## Co₄CuSe₈ (F4̄3m)
MACE-MPA-0 (machine-learned potential) results
volume: 19.6 Å³/atom

## NbMoSe₄ (C2/m)
r²SCAN+D3(BJ) results
volume: 21.2 Å³/atom

## PbSiC₂ (Amm2)
DFT (r2SCAN) results
volume: 16.5 Å³/atom

## cubic double perovskite Sr₂CrReO₆
DFT-PBEsol results
remark: doubtful
volume: 11.7 Å³/atom

## InGa₅Te₃Se₃ (Cm)
PET-OMAD-S+D3(BJ) (machine-learned potential) results
volume: 25.8 Å³/atom

## CaIn₂SnBi₂ (Pmc2₁)
DFT (r2SCAN) results
volume: 30.8 Å³/atom

## Pb₄Sb₂O (I4mm)
TM results
volume: 27.8 Å³/atom

## HfZrS2Se2 (P21/m)
HSE06+D3 results
volume: 24.6 Å³/atom